{"compound": "amorphous In-Ga oxide (In:Ga = 3:1)", "system": "O atom (bonded to 4 In at 2.08 to 2.23 Å), defect-free, quenched sample 3", "method": "HSE06 on r²SCAN geometries", "remark": "such values missed their lab check; a learned potential made the glass", "electric quadrupole coupling constant C_Q of the O-17 nucleus [MHz]": -2.46}
{"compound": "non-crystalline InGaZnO4 formed by cooling at 270 kelvin per picosecond", "system": "O atom (bonded to 2 In, 1 Ga and 1 Zn; 2.60 Å from the defect) at interstitial H (charge +1; as a hydroxyl; nearest metals In at 2.5 Å, Zn at 2.5 Å, Zn at 2.7 Å, Zn at 2.7 Å and In at 2.7 Å)", "method": "DFT (r2SCAN)", "remark": "such values missed their lab check; a learned potential made the glass", "electric quadrupole coupling constant C_Q of the O-17 nucleus [MHz]": -1.26, "asymmetry η_Q of the quadrupole coupling tensor": 0.19}
{"compound": "a-In–Ga–Zn–O with cation ratio In:Ga:Zn = 10:1:1", "system": "O atom (bonded to 3 In and 1 Zn; 3.55 Å from the defect) at an O vacancy holding two H (charge +2; as one H on metal and a hydroxyl; the missing O was bonded to 2 In, 1 Ga and 1 Zn; nearest metals In at 2.1 Å, Zn at 2.2 Å, In at 2.2 Å, Ga at 2.4 Å and Ga at 3.7 Å)", "method": "HSE06 on r²SCAN geometries", "remark": "such values missed their lab check; a learned potential made the glass", "electric quadrupole coupling constant C_Q of the O-17 nucleus [MHz]": 2.82}
{"compound": "a-In–Ga–Zn–O with cation ratio In:Ga:Zn = 1:1:4", "system": "O atom (bonded to 1 Ga and 2 Zn; 3.66 Å from the defect) at an O vacancy holding one H (charge +1; as H on metal; the missing O was bonded to 1 Ga and 2 Zn; nearest metals Zn at 1.9 Å, Ga at 1.9 Å, Zn at 2.3 Å, Zn at 3.5 Å and In at 3.6 Å)", "method": "LAK on r²SCAN geometries", "remark": "such values missed their lab check; a learned potential made the glass", "electric quadrupole coupling constant C_Q of the O-17 nucleus [MHz]": 3.63}
{"compound": "a-In–Ga–Zn–O with cation ratio In:Ga:Zn = 3:1:2", "system": "O atom (bonded to 3 In; to 3 In and 1 Zn without the defect; 2.66 Å from the defect) at an O vacancy holding one H (charge +1; as H on metal; the missing O was bonded to 2 In and 2 Zn; nearest metals Zn at 1.9 Å, In at 2.1 Å, In at 2.9 Å, Zn at 3.1 Å and Ga at 3.1 Å)", "method": "HSE06 on r²SCAN geometries", "remark": "such values missed their lab check; a learned potential made the glass; the sign means little, as η is near 1", "electric quadrupole coupling constant C_Q of the O-17 nucleus [MHz]": -3.82}
{"compound": "a-In–Ga–Zn–O with cation ratio In:Ga:Zn = 1:2:1", "system": "O atom (bonded to 2 Ga and 1 Zn at 1.80 to 1.94 Å), defect-free, quenched sample 2", "method": "LAK on r²SCAN geometries", "remark": "such values missed their lab check; a learned potential made the glass", "electric quadrupole coupling constant C_Q of the O-17 nucleus [MHz]": 4.78}
{"compound": "a-In–Ga–Zn–O with cation ratio In:Ga:Zn = 3:2:1", "system": "O atom (bonded to 2 Ga and 2 Zn; 3.43 Å from the defect) at interstitial H (charge -1; as H on metal; nearest metals In at 1.7 Å, Zn at 2.8 Å, In at 3.1 Å, Ga at 3.2 Å and Ga at 3.2 Å)", "method": "DFT (r2SCAN)", "remark": "such values missed their lab check; a learned potential made the glass; usually not the lowest form at this charge", "electric quadrupole coupling constant C_Q of the O-17 nucleus [MHz]": -3.26, "asymmetry η_Q of the quadrupole coupling tensor": 0.21}
{"compound": "a-In–Ga–Zn–O with cation ratio In:Ga:Zn = 4:2:3", "system": "O atom (bonded to 3 In and 1 Ga; to 3 In without the defect; 2.63 Å from the defect) at interstitial H (charge -1; as a hydroxyl; nearest metals Ga at 2.4 Å, Zn at 2.5 Å, Ga at 2.8 Å, Ga at 2.9 Å and In at 3.0 Å)", "method": "HSE06 on r²SCAN geometries", "remark": "such values missed their lab check; a learned potential made the glass; it may ionize in a larger cell; metals trap two of the electrons, and in HSE06 such forms are almost never as stable as charge +1; includes a lasting rearrangement of the glass", "electric quadrupole coupling constant C_Q of the O-17 nucleus [MHz]": 3.71}